Calculated properties

- alpha-Al2O3 (R-3c), germanium–zirconium defect pair (Ge_Al–Zr_Al), charge -1, spin 1/2, about C3 symmetry, nucleus: O with 4 Al at 1.81 to 2.02 Å, 4.2 Å from the atom with the most spin, mean of 3 alike: DD-PBE0 on HSE06 geometries (remark: the sign means little, as η is near 1) quadrupole coupling eQVzz/h of ¹⁷O 2.16 MHz
- monoclinic HfO2 (P21/c), magnesium–tantalum defect pair (Mg_Hf–Ta_Hf), charge -2, spin 1/2, about C1 symmetry, nucleus: O with 1 Ta at 1.98 Å, 1 Hf at 2.00 Å and 1 Mg at 2.04 Å, 1.98 Å from the atom with the most spin: r2SCAN on HSE06 geometries quadrupole coupling eQVzz/h of ¹⁷O 1.30 MHz, net spin on the atom (in its Voronoi cell) 0.011 electrons